Simulation summary

HSE06 predicts that Ga substituting for W in a sheet of WSeTe (25% Ga) (remark: doubtful) has a vacuum work function of 5.36 eV. PBEsol gives a (11-20) film of Hf2ZnN (ca. 10 Å thick, in the ordered crystal's own setting) a vacuum work function of 3.41 eV. PBEsol predicts that a (001)-oriented surface of tetragonal Ta2W (No. 139) (9.8 Å thick) has a vacuum work function of 4.09 eV. r²SCAN predicts that a (100) film of Co2Ge (about 7 Å thick, with Ir for the outermost Co) (remark: doubtful) has a vacuum work function of 4.80 eV.